Ba3SrCa2Te6 (C2/m) by r2SCAN+rVV10 → ΔHf -2.02 eV/atom
Ca2ZnAl3 (Cm) by r²SCAN (remark: metallic, and in good metals electrons carry most of the heat) → Pugh's ratio B/G 1.40, longitudinal sound velocity vL 6.09 km/s, shear sound velocity 3.69 km/s, average sound velocity 4.07 km/s, TD 433 K, minimum lattice contribution to the thermal conductivity 0.95 W m-1 K-1
ZnGaAl2 (P4/mmm) by r²SCAN → Ga NQCC (absolute value) 8.13 MHz, highest ν_NQR(Ga) 4.07 MHz, Vzz(Al) 0.41 ×10²¹ V/m², asymmetry parameter of the electric field gradient at Al 0.00, Al NQCC (absolute value) 1.45 MHz, highest ν_NQR(Al) 0.436 MHz
SrCaSbF2 (I4mm) by r²SCAN → imaginary part of the interband dielectric function at 0.5 eV 0.19, imaginary part of the interband dielectric function at 0.75 eV 0.06, imaginary part of the interband dielectric function at 1 eV 0.03, imaginary part of the interband dielectric function at 1.25 eV 0.02, imaginary part of the interband dielectric function at 1.5 eV 0.03, imaginary part of the interband dielectric function at 2 eV 0.04
CaYGa (P63/mmc) by r²SCAN → Vzz(Ga) 2.54 ×10²¹ V/m², asymmetry parameter of the electric field gradient at Ga 0.00, Ga NQCC (absolute value) 10.5 MHz, highest ν_NQR(Ga) 5.25 MHz
Mg3ZrIr4 (P4/mmm) by r²SCAN → imaginary part of the interband dielectric function at 3 eV 12, imaginary part of the interband dielectric function at 5 eV 11
UAu2 (P6/mmm) by r²SCAN → unscreened Drude plasma frequency ħω_p 2.85 eV, position of the lowest plasmon resonance 13.41 eV, LSPR quality factor −ε′/ε″ (λ = 633 nm) 0.04, αs (opaque sample) 41 %, visible light transmittance of a 10 nm film 22 %, mean ε2 over 800–2500 nm (interband only, no Drude term) 48
Ti5Sn2P2 (Cmce) by r²SCAN → small-sphere absorption in water over the 400–700 nm range 15 μm²/μm³, small-sphere absorption in water over the 700–1350 nm range 5.0 μm²/μm³
V5CoIr4 (P4/mmm) by r²SCAN → average V Bader charge 1.14 e, average Co Bader charge -0.84 e, average Ir Bader charge -1.22 e
KLiVCl6 (C2) by r2SCAN+U+rVV10 → mean Bader atomic volume of potassium 21.6 Å^3, mean Bader atomic volume of lithium 3.5 Å^3, mean Bader atomic volume of vanadium 8.3 Å^3, mean Bader atomic volume of chlorine 31.7 Å^3
ThP7 (P212121) by r²SCAN → elastic constant C44 43.6 GPa, elastic constant C55 33.5 GPa, elastic constant C66 41.4 GPa
Y2ScB6 (Pbam) by r²SCAN → occupation n_4d per Y atom 2.0, mean energy of the filled yttrium 4d states measured from the Fermi level -3.05 eV, occupation n_3d per Sc atom 1.8, mean energy of the filled scandium 3d states measured from the Fermi level -2.69 eV, occupation n_2p per B atom 2.5, mean energy of the filled boron 2p states measured from the Fermi level -3.38 eV
Rb4NiF6 (R-3c) by r2SCAN+U → VB1–VB2 splitting in the spin channel of the VBM 0.00 eV, energy offset to the valence-band maximum of the other spin channel 0.07 eV
EuPtIn (Pnma) by r²SCAN → In NQCC (absolute value) 161 MHz, highest ν_NQR(In) 26.6 MHz
LaPdZnAl2 (Imm2) by r²SCAN → incompressibility 87 GPa
LaCu3Ga2 (P63/mmc) by r²SCAN → imaginary part of the interband dielectric function at 0.5 eV 52, imaginary part of the interband dielectric function at 0.75 eV 50, imaginary part of the interband dielectric function at 1 eV 33, imaginary part of the interband dielectric function at 1.25 eV 19, imaginary part of the interband dielectric function at 1.5 eV 17, imaginary part of the interband dielectric function at 2 eV 18